Relaxed structures from a DFT study of Cu on In's site at the P core of the 30° Shockley partial in InP (F-43m)

They can include metastable forms and reference structures, such as a clean host or a free molecule. Learned potentials proposed many of the starting structures, and made any amorphous part.

The defect in the dipole's cell (CuIn287P288, charge -1, net moment 1 μB), relaxed in r2SCAN:
576
Lattice="22.3452 -20.4671 0.9988 21.172 20.4671 -0.9253 0 0 16.707" pbc="T T T"
P 13.006 9.787 -0.406
In 27.55 7.222 -0.255
P 27.515 9.778 -0.255
In 15.434 10.629 -0.275
In 29.909 10.653 -0.341
P 17.896 6.387 -0.228
P 25.144 6.373 -0.195
In 20.314 7.227 -0.192
P 20.287 9.782 -0.206
In 22.701 10.632 -0.201
P 15.468 13.191 -0.248
P 22.705 13.187 -0.16
In 17.893 14.042 -0.17
In 25.111 14.046 -0.194
In 25.218 3.818 -0.135
P 17.968 16.6 -0.076
P 25.139 16.595 -0.108
In 20.394 17.469 -0.054
In 15.831 0.441 0.037
In 22.936 0.411 0.022
P 13.492 -0.471 0.149
In 27.997 -2.984 0.234
In 13.528 -3.023 0.291
P 30.53 -7.237 0.392
P 32.976 -3.744 0.368
In 11.164 -6.525 0.498
In 32.949 -6.326 0.484
P 11.2 -4.008 0.523
P 8.734 -7.275 0.62
In 6.351 -2.966 0.743
In 35.417 -2.929 0.85
In 4.17 0.422 1.045
P 6.532 -0.447 1.052
P 42.968 -0.441 1.102
In 40.575 0.424 1.167
P 35.621 -0.396 1.28
P 4.437 2.974 1.258
In 6.921 3.708 1.401
In 35.927 3.887 1.519
P 6.939 6.308 1.451
P 9.807 -0.505 1.632
P 35.967 6.439 1.559
In 9.353 7.184 1.626
P 11.889 2.93 1.722
P 33.521 3.127 1.69
In 31.145 7.291 1.704
P 31.127 9.837 1.732
In 11.792 10.664 1.665
In 14.29 3.823 1.843
P 14.245 6.383 1.762
P 28.762 6.387 1.828
P 16.655 9.786 1.824
In 26.313 10.633 1.84
In 28.826 3.826 1.888
P 21.526 6.376 1.904
In 16.666 7.227 1.851
In 23.937 7.225 1.894
P 23.906 9.78 1.884
In 19.075 10.632 1.881
P 19.094 13.19 1.921
P 26.309 13.186 1.878
In 21.51 14.046 1.937
P 31.264 -0.456 1.977
P 19.182 2.975 1.952
P 26.427 2.968 1.957
In 21.594 3.82 1.968
P 21.569 16.601 2.031
In 23.981 17.472 2.008
P 24.174 -0.445 2.108
In 12.143 0.401 2.128
In 19.337 0.425 2.131
In 26.574 0.413 2.07
P 16.938 -0.427 2.18
P 19.535 -17.483 2.299
In 21.947 -16.625 2.252
P 22.009 -14.065 2.336
In 24.43 -13.223 2.347
In 21.993 -6.396 2.339
P 21.926 -3.84 2.261
In 17.091 -2.98 2.296
In 24.34 -2.997 2.269
In 33.509 0.659 2.332
In 17.2 -13.193 2.398
P 24.447 -10.66 2.373
P 17.199 -10.638 2.426
In 19.609 -9.795 2.376
In 26.872 -9.822 2.42
P 26.858 -7.258 2.385
P 19.581 -7.238 2.357
In 14.746 -6.396 2.446
P 14.699 -3.842 2.403
P 29.233 -3.843 2.356
In 31.653 -2.954 2.393
In 29.279 -6.402 2.46
In 9.905 -2.976 2.471
P 31.727 -10.7 2.563
In 12.37 -9.809 2.566
P 12.351 -7.259 2.609
P 34.163 -7.224 2.6
In 7.535 -6.42 2.717
In 36.597 -6.402 2.828
P 7.55 -3.883 2.776
Cu 7.835 0.417 2.773
P 36.659 -3.842 2.92
In 39.108 -3.009 3.018
P 2.976 -0.442 3.111
P 39.373 -0.459 3.237
In 0.598 0.435 3.161
In 36.982 0.374 3.351
P 8.17 2.673 3.428
P 37.1 2.959 3.572
In 10.526 3.682 3.739
P 10.582 6.283 3.728
In 34.772 7.272 3.665
In 32.38 3.986 3.807
P 32.343 6.515 3.796
In 12.99 7.198 3.832
P 13.004 9.777 3.772
In 29.925 10.667 3.834
In 27.557 7.24 3.918
P 27.525 9.795 3.919
In 15.428 10.632 3.902
P 15.456 13.197 3.929
P 15.523 2.972 3.967
P 30.035 2.966 3.964
In 17.948 3.816 4.026
In 25.217 3.822 4.038
P 17.889 6.374 3.951
P 25.153 6.379 3.979
In 20.308 7.223 3.986
P 20.291 9.782 3.97
In 22.705 10.64 3.975
P 22.723 13.199 4.013
In 17.881 14.041 4.011
In 25.133 14.071 3.976
In 30.123 0.386 4.106
P 22.815 2.968 4.063
P 17.945 16.598 4.113
P 25.211 16.629 4.06
In 20.368 17.465 4.126
P 27.732 -0.455 4.197
P 20.577 -0.439 4.204
In 15.635 0.425 4.223
In 22.972 0.416 4.187
P 23.14 -17.475 4.338
In 25.574 -16.635 4.345
In 20.714 -2.991 4.344
P 13.196 -0.429 4.344
In 18.321 -16.63 4.396
P 25.637 -14.069 4.435
In 20.799 -13.213 4.43
P 23.207 -7.247 4.435
In 18.373 -6.394 4.448
P 25.564 -3.852 4.377
P 18.312 -3.84 4.377
In 27.984 -2.998 4.418
P 18.389 -14.065 4.473
In 28.07 -13.235 4.502
P 20.812 -10.651 4.462
P 28.095 -10.665 4.519
In 15.998 -9.797 4.526
In 23.229 -9.807 4.457
P 15.97 -7.245 4.517
In 25.629 -6.41 4.462
P 32.991 -3.732 4.542
In 13.453 -2.977 4.466
P 13.597 -10.651 4.621
In 30.52 -9.806 4.629
P 30.534 -7.229 4.568
In 11.102 -6.329 4.66
In 32.953 -6.317 4.659
P 11.031 -3.74 4.66
P 8.73 -7.25 4.796
P 6.8 -0.331 4.792
In 6.438 -2.885 4.864
In 35.458 -2.971 5.021
In 4.352 0.415 5.122
In 33.596 0.652 5.132
P 42.884 -0.443 5.29
In 40.497 0.427 5.372
P 4.468 2.977 5.416
In 6.939 3.767 5.414
P 35.842 -0.472 5.485
P 6.943 6.345 5.582
In 35.953 3.896 5.678
P 35.976 6.446 5.742
In 9.364 7.192 5.778
In 11.794 10.668 5.838
P 11.839 2.886 5.917
P 33.565 3.104 5.864
P 14.23 6.357 5.944
In 31.139 7.301 5.903
P 31.126 9.844 5.914
In 14.262 3.791 6.03
In 28.815 3.831 6.031
P 28.757 6.391 6.001
In 16.655 7.214 6.025
P 16.651 9.776 5.996
In 26.313 10.631 6.015
P 19.189 2.974 6.126
P 26.418 2.968 6.131
In 21.601 3.82 6.143
P 21.529 6.375 6.079
In 23.94 7.224 6.067
P 23.906 9.78 6.059
In 19.072 10.627 6.055
P 19.098 13.185 6.091
P 26.301 13.184 6.057
In 21.513 14.048 6.105
In 23.992 17.487 6.148
P 31.47 -0.384 6.181
P 21.579 16.605 6.192
P 16.956 -0.435 6.271
P 24.147 -0.449 6.3
In 19.351 0.423 6.263
In 26.537 0.413 6.271
In 21.93 -16.62 6.429
P 21.922 -3.841 6.447
In 17.09 -2.987 6.449
P 19.516 -17.481 6.476
P 22.003 -14.06 6.513
In 24.423 -13.21 6.517
P 24.447 -10.649 6.548
P 19.579 -7.238 6.542
In 21.992 -6.397 6.52
P 14.697 -3.853 6.524
P 29.26 -3.819 6.529
In 24.336 -3 6.451
In 12.089 0.402 6.547
In 17.207 -13.189 6.575
P 17.201 -10.634 6.611
In 19.61 -9.794 6.556
In 26.873 -9.81 6.596
P 26.868 -7.246 6.561
In 14.749 -6.406 6.601
In 29.291 -6.384 6.635
In 31.683 -2.909 6.569
P 31.73 -10.694 6.735
In 12.37 -9.812 6.7
P 12.348 -7.263 6.689
P 34.161 -7.222 6.776
In 7.519 -6.409 6.889
In 9.924 -3.087 6.901
In 36.595 -6.404 7.017
P 7.512 -3.858 6.96
P 36.647 -3.846 7.128
In 7.658 0.436 7.115
In 39.087 -2.994 7.208
P 3.019 -0.421 7.174
In 0.625 0.435 7.271
P 39.312 -0.442 7.463
In 36.921 0.453 7.607
P 8.093 2.949 7.583
P 9.916 -0.618 7.718
P 37.1 3.009 7.763
In 34.76 7.286 7.842
In 10.553 3.73 7.934
P 10.576 6.316 7.904
P 13.007 9.787 7.947
In 32.366 3.904 7.955
P 32.352 6.459 7.963
In 12.993 7.211 8.008
In 29.903 10.661 8.008
P 15.554 2.975 8.14
P 29.999 3 8.13
P 17.896 6.387 8.125
In 27.55 7.222 8.098
P 20.287 9.783 8.147
P 27.513 9.779 8.096
In 15.434 10.628 8.078
P 15.469 13.191 8.105
In 30.177 0.451 8.211
P 22.812 2.965 8.244
In 17.965 3.834 8.196
In 25.218 3.818 8.218
P 25.144 6.374 8.158
In 20.314 7.227 8.161
In 22.7 10.632 8.151
P 22.702 13.188 8.191
In 17.893 14.042 8.182
In 25.107 14.045 8.154
P 25.133 16.597 8.235
P 27.783 -0.438 8.343
P 17.968 16.6 8.277
In 20.394 17.471 8.296
P 20.529 -0.434 8.389
In 15.849 0.44 8.382
In 22.935 0.41 8.375
P 23.147 -17.475 8.501
In 25.578 -16.623 8.491
In 20.696 -2.987 8.522
P 13.513 -0.479 8.481
In 18.332 -16.619 8.582
P 25.636 -14.063 8.6
In 20.803 -13.208 8.61
P 20.818 -10.648 8.64
In 23.234 -9.803 8.636
P 23.215 -7.244 8.612
In 18.358 -6.389 8.627
In 25.635 -6.402 8.638
P 18.287 -3.832 8.555
P 25.576 -3.844 8.552
In 13.539 -3.032 8.639
In 27.997 -2.984 8.587
P 18.393 -14.058 8.654
In 28.071 -13.244 8.661
P 28.096 -10.672 8.69
In 15.982 -9.792 8.704
P 15.949 -7.235 8.697
P 30.53 -7.233 8.744
P 32.977 -3.743 8.722
P 13.57 -10.623 8.798
In 30.519 -9.81 8.802
In 11.17 -6.557 8.834
In 32.95 -6.324 8.836
P 11.216 -4.044 8.839
P 8.726 -7.262 8.96
In 6.348 -2.986 9.075
In 35.419 -2.928 9.204
P 6.407 -0.425 9.178
In 4.068 0.462 9.339
P 42.97 -0.438 9.451
In 40.575 0.423 9.521
P 35.625 -0.396 9.638
P 4.41 2.999 9.602
In 6.866 3.822 9.653
P 6.924 6.382 9.778
In 35.928 3.889 9.874
P 35.967 6.442 9.914
P 9.966 -0.628 9.963
P 33.523 3.127 10.045
In 9.362 7.198 9.967
In 11.796 10.67 10.017
P 11.892 2.923 10.069
P 14.245 6.382 10.115
In 31.144 7.295 10.055
P 31.124 9.842 10.08
In 14.299 3.824 10.196
In 28.826 3.826 10.242
P 28.762 6.387 10.181
In 16.668 7.227 10.204
In 23.937 7.224 10.247
P 16.656 9.786 10.177
P 23.905 9.781 10.237
In 19.076 10.633 10.234
In 26.313 10.632 10.192
P 26.306 13.187 10.228
P 31.266 -0.455 10.332
P 19.183 2.974 10.306
P 26.427 2.967 10.31
In 21.595 3.82 10.321
P 21.526 6.376 10.257
P 19.094 13.191 10.274
In 21.509 14.047 10.29
In 26.573 0.412 10.424
P 21.568 16.603 10.382
In 23.982 17.469 10.351
P 16.94 -0.427 10.534
P 24.172 -0.446 10.462
In 12.236 0.41 10.485
In 19.34 0.424 10.485
In 21.944 -16.622 10.601
P 21.925 -3.84 10.615
In 17.094 -2.98 10.649
In 24.34 -2.999 10.624
P 19.534 -17.483 10.651
P 22.009 -14.063 10.69
In 24.428 -13.217 10.695
P 24.447 -10.656 10.726
In 19.609 -9.795 10.73
P 26.858 -7.257 10.738
P 19.58 -7.238 10.711
In 21.994 -6.397 10.693
P 29.233 -3.842 10.709
In 31.653 -2.953 10.746
In 33.512 0.659 10.688
In 17.201 -13.193 10.753
P 17.199 -10.637 10.781
In 26.871 -9.819 10.77
In 14.745 -6.4 10.799
In 29.28 -6.401 10.813
P 14.7 -3.845 10.757
In 9.956 -3.089 10.822
P 31.729 -10.689 10.914
In 12.37 -9.812 10.921
P 12.348 -7.262 10.961
P 34.165 -7.22 10.953
In 7.531 -6.421 11.066
P 7.552 -3.871 11.119
In 7.814 0.434 11.139
In 36.6 -6.4 11.181
P 36.662 -3.84 11.274
In 39.111 -3.007 11.372
P 2.981 -0.44 11.453
In 0.594 0.432 11.515
P 39.382 -0.458 11.596
In 36.988 0.374 11.708
P 8.133 2.929 11.737
P 37.102 2.96 11.926
In 34.771 7.276 12.021
In 10.591 3.72 12.099
P 10.585 6.308 12.08
P 32.342 6.518 12.148
P 13.007 9.786 12.125
In 32.379 3.988 12.16
In 13 7.21 12.186
In 29.923 10.669 12.183
P 15.526 2.971 12.322
P 30.035 2.967 12.318
P 17.889 6.374 12.305
P 25.152 6.379 12.332
In 20.308 7.222 12.34
In 27.556 7.24 12.271
P 20.288 9.78 12.324
P 27.524 9.795 12.272
In 15.432 10.636 12.256
In 22.703 10.635 12.329
P 15.458 13.2 12.283
In 25.127 14.054 12.333
P 22.815 2.968 12.417
In 17.951 3.816 12.379
In 25.217 3.822 12.391
P 22.717 13.193 12.367
In 17.884 14.043 12.365
P 25.192 16.613 12.412
In 22.97 0.415 12.542
In 30.123 0.386 12.459
P 17.949 16.601 12.468
In 20.373 17.466 12.483
P 27.732 -0.455 12.55
P 20.575 -0.439 12.561
In 15.649 0.425 12.586
P 23.134 -17.476 12.69
In 25.558 -16.619 12.697
P 25.564 -3.855 12.732
P 18.311 -3.84 12.732
In 20.714 -2.992 12.698
P 13.211 -0.431 12.716
In 18.324 -16.631 12.751
P 18.391 -14.066 12.828
P 25.632 -14.06 12.791
In 20.802 -13.214 12.786
P 20.814 -10.652 12.817
In 23.231 -9.808 12.814
P 23.208 -7.249 12.79
In 18.372 -6.394 12.802
In 25.631 -6.414 12.819
In 13.465 -2.981 12.825
In 27.983 -2.999 12.772
In 28.06 -13.22 12.861
P 28.094 -10.655 12.873
In 15.997 -9.796 12.88
P 15.968 -7.244 12.872
P 30.535 -7.227 12.921
P 32.991 -3.731 12.896
P 13.594 -10.646 12.98
In 30.522 -9.802 12.983
In 11.107 -6.345 13.025
In 32.954 -6.315 13.012
P 11.046 -3.756 13.039
P 8.727 -7.247 13.147
In 6.433 -2.985 13.256
In 35.459 -2.971 13.374
P 6.741 -0.432 13.353
In 4.302 0.419 13.491
In 33.596 0.653 13.487
P 42.908 -0.442 13.659
In 40.513 0.425 13.732
P 35.842 -0.472 13.838
P 4.449 2.975 13.767
In 6.891 3.802 13.837
P 6.937 6.368 13.945
In 35.954 3.896 14.031
P 35.976 6.446 14.095
In 9.367 7.198 14.143
P 33.565 3.105 14.217
In 11.795 10.671 14.193
P 11.841 2.892 14.278
P 14.231 6.361 14.298
In 31.139 7.303 14.255
P 31.124 9.846 14.265
In 14.269 3.795 14.386
In 28.814 3.832 14.384
P 21.528 6.375 14.432
P 28.757 6.392 14.354
In 16.657 7.216 14.38
In 23.939 7.222 14.421
P 16.651 9.778 14.351
P 23.905 9.777 14.414
In 19.073 10.627 14.41
In 26.312 10.627 14.371
P 19.099 13.186 14.446
P 26.3 13.179 14.414
P 31.47 -0.384 14.535
P 19.189 2.974 14.48
P 26.418 2.968 14.484
In 21.601 3.819 14.497
In 21.515 14.047 14.463
P 21.582 16.604 14.549
In 23.997 17.478 14.516
P 16.954 -0.435 14.637
In 19.35 0.423 14.622
In 26.537 0.413 14.624
P 24.147 -0.45 14.654
P 19.52 -17.481 14.831
In 21.934 -16.623 14.789
P 21.922 -3.842 14.801
In 17.091 -2.986 14.807
In 24.336 -3.001 14.805
P 22.006 -14.062 14.87
In 17.207 -13.189 14.929
In 24.426 -13.213 14.883
P 24.45 -10.652 14.906
In 19.61 -9.794 14.91
P 26.87 -7.252 14.92
P 19.578 -7.238 14.895
In 21.992 -6.398 14.874
P 14.698 -3.851 14.887
P 29.26 -3.82 14.883
In 31.683 -2.91 14.922
In 12.08 0.404 14.914
P 17.2 -10.634 14.965
In 26.877 -9.819 14.962
In 14.749 -6.404 14.958
In 29.292 -6.385 14.991
P 31.73 -10.69 15.089
In 12.367 -9.806 15.061
P 12.346 -7.255 15.062
P 34.162 -7.22 15.13
In 7.525 -6.433 15.26
In 9.918 -3.078 15.275
In 36.596 -6.403 15.371
P 7.52 -3.891 15.35
P 36.648 -3.845 15.481
In 39.089 -2.994 15.562
P 3.062 -0.433 15.576
In 7.653 0.425 15.639
In 0.656 0.427 15.652
P 39.314 -0.442 15.815
P 8.091 2.95 15.948
In 36.923 0.453 15.959
P 9.922 -0.612 16.092
P 37.101 3.009 16.116
In 34.759 7.286 16.195
In 10.556 3.731 16.303
In 32.365 3.905 16.308
P 10.574 6.317 16.262
P 32.351 6.46 16.315
In 12.991 7.212 16.365
P 15.552 2.977 16.496
P 29.999 3 16.482
In 30.177 0.452 16.564
P 22.812 2.965 16.598
In 17.963 3.834 16.55
P 20.531 -0.434 16.745
P 27.783 -0.438 16.696
P 23.155 -17.48 16.86
In 18.334 -16.62 16.937
In 25.588 -16.638 16.873
P 18.289 -3.832 16.91
P 25.577 -3.844 16.905
In 20.696 -2.987 16.876
P 18.394 -14.059 17.007
P 25.642 -14.076 16.963
In 20.803 -13.209 16.965
P 20.818 -10.649 16.994
In 23.234 -9.804 16.992
P 23.215 -7.245 16.966
In 18.358 -6.389 16.98
In 25.636 -6.403 16.992
In 28.083 -13.27 17.055
P 28.099 -10.691 17.056
In 15.982 -9.791 17.058
P 15.95 -7.235 17.052
P 13.57 -10.624 17.154
In 30.518 -9.814 17.162
